Computed values

Crystal; Case; Theory; Remark; Result
amorphous InGaZnO4 (cooled at 270 K/ps); "O atom (bonded to 1 In, 1 Ga and 1 Zn; to 2 In, 1 Ga and 1 Zn without the defect; 2.63 Å from the defect) at an O vacancy (charge +2; the missing O was bonded to 1 In, 1 Ga and 2 Zn; nearest metals In at 2.4 Å, Zn at 2.4 Å, Ga at 2.6 Å, Zn at 3.0 Å and Zn at 3.2 Å)"; HSE06 on r2SCAN geometries; "such values missed their lab check; a learned potential made the glass"; quadrupole coupling C_Q of ¹⁷O 5.19 MHz
tetragonal (P42/nmc) ZrO2:Ca with Ca at a cation-site fraction of 6.25% and compensating V_O at an O-site fraction of 3.12%; Zr30Ca2O62 SQS supercell, one configuration, matched to the polar phase's (111) plane at +2% biaxial strain, own lowest-energy orientation; r2SCAN+rVV10; the tetragonal cell is distorted, and is tetragonal only on average; "mean Born effective charge of Ca 2.52 e; mean Born effective charge of Zr 5.34 e; mean Born effective charge of O -2.66 e"
gaseous TaCl5(py); py: pyridine; PBE0-D3(BJ); -; "dipole moment 6.81 D; HOMO energy -8.29 eV; computed HOMO-LUMO gap 5.09 eV; zero-point energy 258.1 kJ/mol; standard entropy at 298 K 508 J/(mol K); harmonic wavenumber of the strongest infrared band 353 cm-1"
SiCl2OCH3* on Si-terminated TaSi2(10-12); -; r2SCAN+rVV10//rev-vdW-DF2; the same calculation in rev-vdW-DF2 missed its lab check; formation energy (against CH4(g), H2O(g), SiH4(g), HCl(g) and H2(g)) -2.77 eV
bare RuAl (110) substrate; "surface Ru atom (bonded to H, 6 Al and 4 Ru; 0.1 Å above the adsorbate-free surface's top heavy atom) beside intact adsorbed SiMe4, 1.00 nm⁻² coverage"; r2SCAN ΔSCF on r2SCAN+rVV10 geometries; "its lab check passed, but had no case like this; its calibration, in a metal, may not carry over"; core-level Ru 3d5/2 binding energy (from the Fermi level, calibrated to one measured line) 278.60 eV
a-InZnO (In:Zn = 1:1); "O atom (bonded to 3 In and 1 Zn; 3.06 Å from the defect) at an O vacancy (charge 0; the missing O was bonded to 2 In and 1 Zn; nearest metals In at 1.7 Å, Zn at 2.0 Å, In at 2.2 Å, In at 3.1 Å and Zn at 3.8 Å)"; LAK on r2SCAN geometries; "such values missed their lab check; a learned potential made the glass"; quadrupole coupling C_Q of ¹⁷O 1.75 MHz
gaseous InMe2Cl⁻; doublet, anion of: chlorodimethylindium; ωB97X-D3(BJ); -; "In-C distance (center to ligand) 2.212 Å; In-Cl distance 2.511 Å; C-In-C angle 113 degrees; C-In-Cl angle 102 degrees"
In atom occupying the B lattice site of a freestanding h-BN single layer; -; r2SCAN+rVV10; "depends on the cell's size; not checked against measurements"; formation energy when neutral (from solid In and α-B) 6.74 eV
OH-terminated amorphous HfO2 (6.7 OH nm⁻²); "Cl atom (bonded to Al; accepting an H bond from O) of intact adsorbed AlMe2Cl, 0.84 nm⁻² coverage"; PBEsol ΔSCF on r2SCAN+rVV10 geometries; "its lab check passed, but had no case like this; one small patch, and a learned potential made the glass"; core-level Cl 2p3/2 binding energy (from the vacuum level of the adsorbate-free surface, calibrated to one measured line) 203.17 eV
SiO2 on Si(001) (model 3); "O atom (bonded to 2 Si at 1.63 to 1.66 Å with an angle of 130°; 3.4 Å from the defect's centre; 0.8 Å into the amorphous SiO2 from the interface) at a Si dangling bond (backed by three Si) (charge 0; spin moment 1 μB; 0.9 Å into the Si from the interface) in a stack"; PBEsol ΔSCF on HSE06 geometries; "atoms' shifts narrowly missed their lab check; one small model of the interface"; "initial-state part of the O 1s shift (relative to the mean line inside the amorphous SiO2 without the defect) -0.06 eV; final-state (screening) part of the O 1s shift (relative to the mean line inside the amorphous SiO2 without the defect) -1.05 eV"
hexagonal lanthanum sesquioxide; lanthanum vacancy defect (Vac_La), charge 0, spin 1/2, about C1 symmetry, nucleus: La with 7 O at 2.28 to 2.81 Å, 4.03 Å from the atom with the most spin; HSE06 hybrid DFT; "a lower, rearranged state exists; the state is in doubt"; "net spin on the atom (in its Voronoi cell) -0.001 electrons; net d spin on the atom (in its PAW sphere) -0.001 electrons"
scandium-doped wurtzite GaN (50% of cation sites); stress-free, single Ga24Sc24N48 special quasirandom structure, collective polarization reversal through the hexagonal-BN-like intermediate; DFT (PBEsol); -; spontaneous polarization (half the charge switched along c) 101.3 μC/cm²
Be + B system (two neutral atoms in free space); energetically most favorable electronic state identified; scalar-relativistic r2SCAN; -; "highest occupied orbital energy (0.6 Å apart) -8.11 eV; highest occupied orbital energy (0.7 Å apart) -7.46 eV; highest occupied orbital energy (0.8 Å apart) -6.64 eV; highest occupied orbital energy (0.9 Å apart) -5.82 eV; highest occupied orbital energy (1 Å apart) -5.18 eV; highest occupied orbital energy (1.1 Å apart) -5.24 eV"
the Σ99 (7 7 10)[1-10] symmetric tilt grain boundary in bcc Mo; -; DFT (PBEsol); the same calculation in r2SCAN missed its lab check; grain boundary energy 1.892 J/m²
amorphous SiO2 surface with an OH density of 4.1 nm⁻²; "WF6 adsorbed on a full inhibitor layer of acetic acid (bound by AcOH + OH* → C2H3O2* + H2O; 3.4 per nm²), simulation cell cross-section 1.45 nm²"; HSE06-D3(BJ)//r2SCAN+rVV10; "not checked against measurements; one patch of a glass that a learned potential made; the slab has a lower form"; molecular adsorption energy (negative if bound) -0.46 eV
tetragonal (P42/nmc) Hf0.5Zr0.5O2:Al with Al at a cation-site fraction of 6.25% and compensating V_O at an O-site fraction of 1.56%; Hf15Zr15Al2O63 SQS supercell, one configuration, matched to the polar phase's (001) plane at 0% biaxial strain, own lowest-energy orientation; DFT (PBEsol); "the same calculation in r2SCAN+rVV10 missed its lab check; the tetragonal cell is distorted, and is tetragonal only on average"; energy relative to the polar Pca21 film 13.0 meV per formula unit